First-principles data

Crystal	Symmetry	System	Theory	Remark	Result	experimental value
monoclinic Ba4N3SbZr	P21/c	temperature: 300	Boltzmann equation in PET-MAD, on a structure that the potential relaxed and DFT didn't	-	relative coherence contribution to the lattice thermal conductivity at room temperature (BTE, machine-learned potential) 31.66 %; 4ph share of the total scattering rate of heat-carrying phonons at room temperature (phonon BTE with an ML potential) 8.9 %; κ-weighted median phonon MFP (MLIP, BTE, 300 K) 19.5 nm; lattice contribution to the a-axis thermal conductivity at room temperature (MLFF + BTE) 0.67 W m⁻¹ K⁻¹; κ_ph,b (300 K, MLIP + BTE) 0.70 W m⁻¹ K⁻¹; c-axis lattice thermal conductivity at room temperature from the Boltzmann transport equation with a machine-learned potential 0.92 W m⁻¹ K⁻¹	-
BaLa2Se4	I-42d	-	HSE06	-	calculated E_g 2.57 eV	-
orthorhombic AsGeInSn(010) surface	Pmn21	-	r2SCAN+rVV10	-	ionization potential 4.57 eV	-
rhombohedral B11Be3Na9O24	R3	-	r2SCAN	-	highest longitudinal piezoelectric stress constant 0.29 C m⁻²; largest d_33 over all crystal orientations 4.4 pC/N; largest g_33 over all crystal orientations 87.0 mV m/N; highest piezoelectric charge constant in shear 9.3 pC/N; minimum principal converse piezoelectric coefficient d with the field along the polar axis 0.3 pC/N; max. clamped-film piezoelectric constant e31,f 0.42 C m⁻²	-
orthorhombic sodium magnesium bromide (NaMgBr3)	Pnma	(120) slab	r2SCAN	-	γ_surf 0.24 J m-2	-
Al2IrO6	P42/mnm	(110) surface	r2SCAN	-	workfunction 6.92 eV	-
trigonal Na3O18Sb3Te2W	P321	-	r2SCAN+rVV10	-	theoretical density 5.88 g/cm3; E_hull (compound itself excluded from the hull) 12 meV per atom; E_coh per atom 4.52 eV per atom	-
tetragonal gold indium telluride (AuIn5Te8)	P-42m	-	r2SCAN+rVV10	-	theoretical density 6.12 g/cm3; E_hull (compound itself excluded from the hull) 3 meV per atom; E_coh per atom 3.00 eV per atom	-
tetragonal cesium oxide	P42/mnm	-	HSE06	-	calculated E_g 1.09 eV	Cs2O (R-3m): band gap 2.0 eV (approximate)
tetragonal potassium copper selenide (K2Cu3Se3)	P4/nmm	-	r2SCAN+rVV10	-	V/N 21.4 Å^3/atom	-
tetragonal Na-Hg-Zn compound NaHg6Zn	I-42m	-	r2SCAN+rVV10	-	calculated E_g 0.00 eV	-
rhombohedral gallium aluminum selenide (GaAlSe3)	R3m	-	r2SCAN+rVV10	-	magnetic moment 0.00 μ_B/atom	-
rhombohedral CNTh2	R-3m	-	anisotropic Eliashberg theory in PBEsol, with spin-orbit coupling	-	anisotropic Eliashberg T_c with SOC 14.9 K	-
monoclinic Ca3HfO9Si2(012) surface	P21/c	-	r2SCAN	-	γ_surf 1.27 J m-2	-
monoclinic Ag2CsGaRb2S3Se	P21/c	-	r2SCAN	-	magnetic moment 0.00 μ_B/atom	-
K2SnTe3	Cmcm	-	r2SCAN	-	theoretical density 3.88 g/cm3; E_hull (compound itself excluded from the hull) 125 meV per atom; E_coh per atom 2.67 eV per atom; D(E_F) 0.19 per eV per atom	-
orthorhombic lanthanum lead germanide (La5Pb2Ge2)	Cmce	-	r2SCAN	-	calculated E_g 0.00 eV	-
hexagonal aluminum boride (Al3B8)	P6/mmm	spin-orbit: if heavy	linear response in r2SCAN	-	electron-phonon coupling parameter λ_el-ph 0.48	-
NaMn2Te3	C2/m	-	r2SCAN	-	calculated E_g 1.09 eV	-
monoclinic cesium indium antimonide (Cs3InSb2)	C2/m	temperature: 300	Boltzmann equation in r2SCAN	-	r2SCAN direction-averaged lattice thermal conductivity κ_L at room temperature 0.21 W m⁻¹ K⁻¹; 300 K lattice thermal conductivity (LTC) in the lowest-κ direction from r2SCAN Boltzmann transport calculations 0.14 W m⁻¹ K⁻¹; ratio of maximum to minimum directional lattice thermal conductivity at room temperature from the Boltzmann transport equation with the r2SCAN functional 1.71; average relative linewidth ⟨Γ/ω⟩ at room temperature from the r2SCAN phonon Boltzmann equation 7.60 %; proportion of κ_L due to wave-like phonon tunnelling at room temperature (Boltzmann equation, r2SCAN) 38.00 %	-
MgP4Te	P21	-	HSE06	-	calculated min. direct gap 0.68 eV; calculated E_g^SOC 0.68 eV	-
LiGeN	R3m	-	HSE06+D3	-	magnetic moment 0.00 μ_B/atom	-
trigonal GeO6SiSn	P312	temperature: 300	r2SCAN	-	c-axis lattice thermal conductivity at room temperature from the Boltzmann transport equation with r2SCAN 32.20 W m⁻¹ K⁻¹	-
trigonal As6Bi3Ge2NaO24	P-3	-	HSE06	-	V/N 11.7 Å^3/atom	-
Sc7MoN8	P4/mmm	-	PBEsol	-	calculated E_g 0.00 eV	-
ZnV4S8	F-43m	-	r2SCAN, without spin-orbit coupling, over all directions	-	effective mass of electrons 0.77 m_0	-
monoclinic Br4Cl2ErLi2Rb	C2	-	G0W0 with the Bethe-Salpeter equation (from r2SCAN)	4f levels left out	calculated G0W0+BSE optical gap 6.40 eV; lowest zero-momentum exciton energy E_X (G0W0/BSE) 6.40 eV; calculated excitonic binding energy entering the optical bandgap 1.53 eV	-
hexagonal gallium molybdenum sulfide (Ga3Mo2S7)	P-6	-	r2SCAN+rVV10	-	theoretical density 4.19 g/cm3; E_hull (compound itself excluded from the hull) 15 meV per atom; E_coh per atom 4.42 eV per atom	-
orthorhombic scandium hafnium nitride (ScHf2N2)	Immm	-	r2SCAN	-	theoretical density 10.17 g/cm3; E_hull (compound itself excluded from the hull) 128 meV per atom; E_coh per atom 6.86 eV per atom; D(E_F) 0.46 per eV per atom	-
triclinic manganese vanadium oxide (MnV5O12)	P1	-	r2SCAN+U	without LO-TO splitting	highest phonon wavenumber at q = 0 (without LO–TO splitting) 800 cm-1	-
trigonal sodium thorium arsenide (Na2ThAs2)	P-3m1	-	r2SCAN+rVV10	-	magnetic moment 0.00 μ_B/atom	-
WMo3	Fm-3m	-	G0W0@r2SCAN	-	G0W0 electron lifetime at 2 eV 12.3 fs; G0W0 electron inelastic scattering length at 2 eV 6.1 nm; G0W0 electron inelastic scattering length at 5 eV 1.6 nm; inelastic lifetime τ of 2 eV holes in the G0W0 approximation 14.6 fs; inelastic scattering length of holes at 2 eV in the G0W0 approximation 7.5 nm	-